Computed values

At the PBE level, ordered Hf$_{0.25}$Zr$_{0.25}$Ti$_{0.5}$O$_2$ in No. 47 shows a mean separation ⟨d⟩ between zirconium and its 6 closest neighbors of 2.078 angstrom.
At the PBE level, HfZr$_3$CN$_3$ in No. 38 shows a mean separation ⟨d⟩ between zirconium and its 6 closest neighbors of 2.313 angstrom.
At the PBE+D3(BJ) level, Zr3S4Se2 in C2/m shows a mean separation ⟨d⟩ between zirconium and its 6 closest neighbors of 2.600 angstrom.
According to PBEsol, ordered Hf$_{0.5}$Zr$_{0.5}$N in No. 10 has a mean separation ⟨d⟩ between zirconium and its 6 closest neighbors of 2.286 angstrom.
According to r2SCAN+D3(BJ), ZrBr4 in P2/c has a mean separation ⟨d⟩ between zirconium and its 6 closest neighbors of 2.653 angstrom.
According to PBE, Li$_4$ZrPbO$_6$ in No. 5 has a mean separation ⟨d⟩ between zirconium and its 6 closest neighbors of 2.118 angstrom and a mean separation ⟨d⟩ between lead and its 6 closest neighbors of 2.196 angstrom.
According to r2SCAN, ordered Hf$_{0.5}$Zr$_{0.25}$Ti$_{0.25}$O$_2$ in No. 47 has a mean separation ⟨d⟩ between zirconium and its 6 closest neighbors of 2.094 angstrom.
At the PBEsol level, TiHfZrNbO$_8$ in No. 47 shows a mean separation ⟨d⟩ between zirconium and its 6 closest neighbors of 2.056 angstrom.
According to PBE, ordered Li$_2$Hf$_{0.5}$Zr$_{0.5}$O$_3$ in No. 5 has a mean separation ⟨d⟩ between zirconium and its 6 closest neighbors of 2.110 angstrom and a mean separation ⟨d⟩ between hafnium and its 6 closest neighbors of 2.091 angstrom.
At the r2SCAN level, Zr$_3$SiO$_8$ in No. 10 shows a mean separation ⟨d⟩ between zirconium and its 6 closest neighbors of 2.093 angstrom.
According to PBEsol, Hf$_2$ZrIn$_3$C$_6$ in No. 10 has a mean separation ⟨d⟩ between zirconium and its 6 closest neighbors of 2.307 angstrom and a mean separation ⟨d⟩ between hafnium and its 6 closest neighbors of 2.320 angstrom.
At the PBE level, monoclinic Li$_2$ZrO$_3$ in No. 15 shows a mean separation ⟨d⟩ between zirconium and its 6 closest neighbors of 2.110 angstrom.
At the PBEsol level, ordered CaHf$_{0.75}$Zr$_{0.25}$Te$_3$ in No. 2 shows a mean separation ⟨d⟩ between zirconium and its 6 closest neighbors of 2.868 angstrom.
According to r2SCAN+D3(BJ), ZrTiSn$_3$Se$_{10}$ in No. 8 has a mean separation ⟨d⟩ between zirconium and its 6 closest neighbors of 2.703 angstrom and a mean separation ⟨d⟩ between titanium and its 6 closest neighbors of 2.595 angstrom.